Calculated properties

[r2SCAN+D3(BJ)] WHfS4 in P-6m2: density of states within about 0.2 eV of the Fermi level = 0.201 states/eV per atom
[DFT (r2SCAN)] orthorhombic Pb2P2O5 in Immm, no. 71: density of states within about 0.2 eV of the Fermi level = 0.125 states/eV per atom
[PBEsol+SOC] orthorhombic Y2MnCuSi4 in Amm2, no. 38, keeping the La2MnCuSi4 lattice: density of states within about 0.2 eV of the Fermi level = 0.673 states/eV per atom, largest spin moment on one atom = 1.594 μB, largest orbital moment on one atom, in size = 0.043 μB
[WC+SOC] NbV2Ge2Si4 in Fmm2: density of states within about 0.2 eV of the Fermi level = 0.395 states/eV per atom
[hybrid DFT (HSE06)] tetragonal LuCuBi2 in P4/nmm, no. 129, keeping the LuCuSb2 lattice: density of states within about 0.2 eV of the Fermi level = 0.244 states/eV per atom
[hybrid DFT (HSE06)] rhombohedral BaCu2Ga in R-3m, no. 166: density of states within about 0.2 eV of the Fermi level = 0.367 states/eV per atom, mean Fermi velocity = 7.546 10⁵ m/s
[DFT (PBEsol)] monoclinic In6Te2S in C2/m, no. 12: density of states within about 0.2 eV of the Fermi level = 0.328 states/eV per atom
[DFT (r2SCAN)] WFeIr2 in P4/mmm, on the lattice of NbFeIr2: density of states within about 0.2 eV of the Fermi level = 0.476 states/eV per atom, mean Fermi velocity = 4.782 10⁵ m/s, spin polarisation near the Fermi level = -19.95 %, largest spin moment on one atom = 2.818 μB
[optB86b-vdW] tetragonal ZrAu4 in I4/m, no. 87, under biaxial strain of +2% in the (001) plane: density of states within about 0.2 eV of the Fermi level = 0.369 states/eV per atom
[LAK] hexagonal Cu6AlSn in P-6m2, no. 187: density of states within about 0.2 eV of the Fermi level = 0.295 states/eV per atom
[GFN1-xTB (tight binding)] NbTiMoS6 in P3m1, +1% biaxial strain in the (0001) plane (remark: doubtful: it relaxed to a cell whose proportions differ from the given one's by over 8%): density of states within about 0.2 eV of the Fermi level = 0.720 states/eV per atom, energy relative to the unstrained cell = 2.000 meV/atom, mean in-plane stress, positive in tension = 1.642 GPa
[hybrid DFT (HSE06)] hexagonal RhCo6Pt in P-6m2, no. 187: density of states within about 0.2 eV of the Fermi level = 0.331 states/eV per atom, spin polarisation near the Fermi level = -43.33 %, largest spin moment on one atom = 2.189 μB
[DFT (PBEsol)] tetragonal Ta2Fe3Al in P4/mmm, no. 123: density of states within about 0.2 eV of the Fermi level = 0.689 states/eV per atom, spin polarisation near the Fermi level = 64.07 %, largest spin moment on one atom = 0.986 μB
[DFT (LDA)] Ti4CoCu3 in I4mm, +1.6% biaxial strain in the (001) plane: density of states within about 0.2 eV of the Fermi level = 0.914 states/eV per atom
[DFT (r2SCAN)] monoclinic La3Ru2Si3 in C2/m, no. 12, keeping the La3Ru2Ge3 lattice: density of states within about 0.2 eV of the Fermi level = 0.373 states/eV per atom
[EV93] monoclinic Zr3S4Te2 in C2/m, no. 12: density of states within about 0.2 eV of the Fermi level = 0.149 states/eV per atom
[hybrid DFT (HSE06)] hexagonal PtRe2Se2Te4 in P-6m2, no. 187: density of states within about 0.2 eV of the Fermi level = 0.335 states/eV per atom, spin polarisation near the Fermi level = 46.60 %, largest spin moment on one atom = 1.129 μB
[hybrid DFT (HSE06)] rhombohedral YPd4Cu2Cd in R-3m, no. 166: density of states within about 0.2 eV of the Fermi level = 0.338 states/eV per atom
[v2-sregTM] cubic MnRhCoGe in F-43m, no. 216, ε_[111] = -2%, uniaxial: density of states within about 0.2 eV of the Fermi level = 0.253 states/eV per atom, mean Fermi velocity = 6.432 10⁵ m/s, spin polarisation near the Fermi level = 95.72 %, largest spin moment on one atom = 3.342 μB
[DFT (PBEsol)] tetragonal TlAlPAs in I4_1md, no. 109, keeping the InAlPAs lattice: density of states within about 0.2 eV of the Fermi level = 0.348 states/eV per atom
[DFT (PBEsol)] Heusler Ni2MnAl: density of states within about 0.2 eV of the Fermi level = 0.667 states/eV per atom, mean Fermi velocity = 4.255 10⁵ m/s, spin polarisation near the Fermi level = -32.75 %, largest spin moment on one atom = 3.185 μB
[hybrid DFT (HSE06)] orthorhombic ZrNb2Pt in Ama2, no. 40, under 6 GPa pressure: density of states within about 0.2 eV of the Fermi level = 0.416 states/eV per atom
[DFT (r2SCAN)] Mg4RhPd2Ag in R-3m, +3% biaxial strain in the (0001) plane, other dimensions held: density of states within about 0.2 eV of the Fermi level = 0.416 states/eV per atom, energy relative to the unstrained cell = 19.89 meV/atom, mean in-plane stress, positive in tension = 6.288 GPa
[DFT (r2SCAN)] orthorhombic RuIr4Si5 in Cmmm, no. 65, keeping the RuCo4Si5 lattice: density of states within about 0.2 eV of the Fermi level = 0.533 states/eV per atom